First-principles data

Task: estimate the r2SCAN meta-GGA result for Sr5Ge3H in I4/mcm.
Answer: E_f -0.68 eV/atom